DFT results

Si3GeC2 [Cc, no. 9], (010) face, slab thickness = 15.2 Å by DFT-HSE06 → calculated min. direct gap 1.042 eV
FeB-type TiSi [Pnma], (001) surface, 9.9 Å film by DFT-r2SCAN → average nearest-neighbour interatomic distance 2.456 angstrom, film thickness measured between the outermost atomic centers 9.146 angstrom, minimum interatomic distance 2.362 angstrom
lautite (CuAsS) [Pnma, no. 62], neutral vacancy on the S sublattice, cell size N_atoms = 24 by DFT-r2SCAN → N(E) within ~0.4 eV of EF 0.074 states/eV per atom
SrCaPBr [P4/mmm, no. 123], (110) face, slab thickness = 9.2 Å by DFT-HSE06 → calculated band-gap energy 1.31 eV
wurtzite SiGe [P63mc, no. 186], neutral vacancy on the Si sublattice, supercell size: 36 atoms, chemical potential limit: Ge-rich by DFT-r2SCAN → E_form 2.94 eV
HfC (hafnium monocarbide), (110) slab, thickness of about 10 Å, with substitution of the outermost C by B by DFT (LDA) → average nearest-neighbour interatomic distance 2.233 angstrom, thickness between the outermost atoms 8.395 angstrom, shortest interatomic distance between a substituted site and the remainder of the film 2.305 angstrom
CoMoGe2 [P21, no. 4], (100) face, slab thickness = 4.8 Å by DFT-PBEsol → average nearest-neighbour interatomic distance 2.437 angstrom, film thickness measured between the outermost atomic centers 3.469 angstrom, minimum interatomic distance 2.352 angstrom
TiSiO4 (titanium orthosilicate) [Cmmm, no. 65], (010) face, slab thickness = 6.3 Å by DFT-PBEsol → EA 6.33 eV
Si3GeSn2 [Imm2, no. 44], (010) face, H-passivated thin film, t = 8.3 Å by PET-OMAD-S (machine-learned potential) → excess energy per unit surface area vs. the bulk and free H2 molecules 0.257 J m-2
CaFCl [P63/mmc], neutral Ca vacancy, 24-atom cell by PBE+D3 → net spin magnetization integrated over the cell 1.942 Bohr magnetons, largest local magnetic moment (spin contribution) 0.188 Bohr magnetons
HfWO4 [P21, no. 4], (100) face, slab thickness = 5.0 Å by DFT-PBE → surface formation energy 0.83 J m-2
NbAlN2 [P-3m1, no. 164], neutral vacancy on the Nb sublattice, biaxially strained by +2.4% in the (0001) plane (ordered-cell indices), supercell of 36 atoms by DFT-PBE → N(E) within ~0.4 eV of EF 0.228 states/eV per atom
CdZn4S5 [I-4m2, no. 119] by PET-OMAD-S (machine-learned potential) → G_VRH 29.16 GPa, E_VRH 77.11 GPa, elastic tensor component C11 119.2 GPa, elastic tensor component C12 35.78 GPa, elastic tensor component C13 60.56 GPa, elastic tensor component C33 98.38 GPa
RuCo2 [P-3m1, no. 164], (0001) face, slab thickness = 18.7 Å by DFT-PBE → average nearest-neighbour interatomic distance 2.511 angstrom, film thickness measured between the outermost atomic centers 16.59 angstrom, minimum interatomic distance 2.466 angstrom
O1-cobalt dioxide, ultrathin sheet, 1L by r²SCAN+D3(BJ) → average nearest-neighbour interatomic distance 1.857 angstrom, thickness between the outermost atoms 1.873 angstrom, unit-cell edge length a 2.778 angstrom
AgInBr4 [P21/c, no. 14] by DFT-r2SCAN → calculated band-gap energy 1.03 eV